Calculated properties

Q: What does TM give for tetragonal ordered Zr₀.₅Ti₀.₅GeO₄ (I-4) (remark: doubtful)?
A: The mean electron mass is 6.92 electron masses.

Task: estimate the r2SCAN result for hexagonal delafossite CuO₂Y (+2.4% (10-10) biaxial strain, out-of-plane dimension fixed).
Answer: mean electron mass 0.71 electron masses

Task: estimate the PBEsol result for monoclinic lithium yttrium scandium selenide (Li₂YScSe₄) (P2/m) (remark: doubtful).
Answer: mean electron mass 0.48 electron masses

Task: estimate the WC result for monoclinic ordered Cd₀.₅Hg₀.₂₅Zn₀.₂₅Te (Cm) (+1.5% shear deformation between [001] and [010]).
Answer: mean electron mass 0.03 electron masses

Q: What does mBJ give for Y2ScGaO6 (R-3)?
A: The mean electron mass is 2.39 electron masses.

Q: What does PBEsol give for trigonal cadmium titanium tungsten oxide (CdTiWO₆) (P-31c) (remark: doubtful)?
A: The mean electron mass is 1.49 electron masses.

Task: estimate the PBEsol result for MgV2O5 (Cmcm) (+2.4% uniaxial strain along [001], other dimensions held) (remark: doubtful).
Answer: mean electron mass 2.26 electron masses

Q: What does PBEsol+D3+SOC give for fcc Kr (Fm-3m)?
A: The mean electron mass is 0.47 electron masses.
In the lab, it shows an electron mass of 0.5 m_e (solid, from Wannier series of methyl iodide impurity, impurity absorption spectra).

Task: estimate the SCAN result for rhombohedral BBe₂H₂KO₃ (R32).
Answer: mean electron mass 0.73 electron masses

Task: estimate the r2SCAN result for trigonal Ca₃Ga₃O₁₄Si₂Ta (P321).
Answer: mean electron mass 0.72 electron masses

Task: estimate the LDA result for Ga3InAlN5 (R3m).
Answer: mean electron mass 0.26 electron masses

Task: estimate the MS0 result for open-framework silicon (Si24) ([001] axis strained uniaxially by -0.8%).
Answer: mean electron mass 0.32 electron masses
Experiment gives unstrained Si (phase not stated) an electron mass of 0.19 m_e (lowest value of the anisotropic mass).

Q: What does r2SCAN+rVV10 give for orthorhombic zinc tin oxide (ZnSnO₂) (Imma)?
A: The mean electron mass is 0.27 electron masses.

Task: estimate the HSE06 result for orthorhombic ordered Zn₀.₇₅Hg₀.₂₅S₀.₇₅Se₀.₂₅ (Amm2).
Answer: mean electron mass 0.15 electron masses

Task: estimate the r2SCAN+D3(BJ) result for C8H8N2O2 (C2/c) (at 4.5 GPa).
Answer: mean electron mass 1.40 electron masses

Q: What does r2SCAN give for monoclinic AsCs₂H₄O₈P (C2)?
A: The mean electron mass is 0.56 electron masses.

Task: estimate the AM05 result for tetragonal CGa₂S (P-4m2).
Answer: mean electron mass 0.28 electron masses

Q: What does rVV10 give for orthorhombic C₅H₅BrClN (Pca2₁) (external pressure of 0.5 GPa)?
A: The mean electron mass is 3.11 electron masses.

Q: What does PBEsol give for monoclinic calcium gallium oxide (CaGa₄O₇) (C2/c) (uniaxial strain ∥ [100]: +2.4%, transverse dimensions constant)?
A: The mean electron mass is 0.35 electron masses.

Q: What does r2SCAN give for monoclinic BrF₂NaSn (P2₁/m)?
A: The mean electron mass is 0.75 electron masses.

Task: estimate the BLYP result for rhombohedral IGZO (InGaZnO₄) (R3m).
Answer: mean electron mass 0.16 electron masses
Experiment gives InGaZnO4 (amorphous) an electron mass of 0.34 m_e.

Task: estimate the PBEsol+D3 result for Cd6S2Se3Te (Pm) (+1.6% uniaxial strain along [001]).
Answer: mean electron mass 0.06 electron masses

Q: What does AM05 give for monoclinic Cl₂HgO₂PbSr (Cm)?
A: The mean electron mass is 0.69 electron masses.

Task: estimate the r2SCAN+D3(BJ)-ATM result for monoclinic C₅H₄N₂O₂ (P2₁/m) ([010] axis strained uniaxially by -1%) (remark: doubtful).
Answer: mean electron mass 3.05 electron masses